Ag6Se2F (C2/m, No. 12); r2SCAN meta-GGA; ΔEf -0.31 eV/atom
TaAu3 (P-6m2, No. 187); r2SCAN meta-GGA; ΔEf -0.01 eV/atom
Tm-123 (TmBCO); r2SCAN meta-GGA; ΔEf -2.08 eV/atom
Y4CoPd (C2/c, No. 15); r2SCAN meta-GGA; ΔEf -0.30 eV/atom
NiPuF6 (R-3); r2SCAN+U; ΔEf -3.25 eV/atom
Ag2Zn9Al (P4/mmm); r2SCAN meta-GGA; ΔEf 0.02 eV/atom
La2Ni3P (Fmmm, No. 69); r2SCAN meta-GGA; ΔEf -0.71 eV/atom
MnV2Te4 (C2/m, No. 12); r2SCAN meta-GGA; ΔEf -0.58 eV/atom
Pd4P (Pm, No. 6); r2SCAN meta-GGA; ΔEf -0.41 eV/atom
Ca2Pt2Al (C2/c); r2SCAN meta-GGA; ΔEf -1.09 eV/atom
ZrZn2Ge (P4/mmm, No. 123); r2SCAN meta-GGA; ΔEf -0.41 eV/atom
CaZnIn3 (I4mm); r2SCAN meta-GGA; ΔEf -0.34 eV/atom
VRhPt2 (Ama2, No. 40); r2SCAN meta-GGA; ΔEf -0.48 eV/atom
Cu3Zn(P2O7)2 (P21/c); r2SCAN+U; ΔEf -1.96 eV/atom
Tl2SnAs2O6 (P-3m1, No. 164); r2SCAN+rVV10; ΔEf -1.37 eV/atom
Ni3IrSi2 (Pmc21, No. 26); r2SCAN meta-GGA; ΔEf -0.56 eV/atom
Sc4MgAg3 (Pmmm, No. 47); r2SCAN meta-GGA; ΔEf -0.20 eV/atom
SrCaSn (P-62m, No. 189); r2SCAN meta-GGA; ΔEf -0.78 eV/atom
Li4SmDy3S8 (R-3m, No. 166); r2SCAN meta-GGA; ΔEf -2.11 eV/atom
BaNiAs (Pnma, No. 62); r2SCAN+rVV10; ΔEf -0.84 eV/atom
CsMnInTe3 (C2/c); r2SCAN+rVV10; ΔEf -0.80 eV/atom
Li4RhTiO6 (C2); r2SCAN meta-GGA; ΔEf -2.21 eV/atom
Ag4SeF (P21/m, No. 11); r2SCAN meta-GGA; ΔEf -0.42 eV/atom
C22H18O8Zn (C2); r2SCAN+rVV10; ΔEf -0.40 eV/atom
K5Ti3F14 (P4/mnc); r2SCAN+U; ΔEf -3.46 eV/atom
HfTi2NiCu2Al3 (Amm2); r2SCAN meta-GGA; ΔEf -0.46 eV/atom
BiRhF6 (R-3, No. 148); r2SCAN meta-GGA; ΔEf -2.16 eV/atom
VWIr3 (P-1, No. 2); r2SCAN meta-GGA; ΔEf -0.37 eV/atom
K2YInCl6 (R3, No. 146); r2SCAN+rVV10; ΔEf -2.19 eV/atom
Cu6Si (R-3m, No. 166); r2SCAN meta-GGA; ΔEf -0.01 eV/atom
CaAuZnGa2 (Imm2, No. 44); r2SCAN meta-GGA; ΔEf -0.53 eV/atom
Sr2Ni8P (Amm2, No. 38); r2SCAN meta-GGA; ΔEf -0.18 eV/atom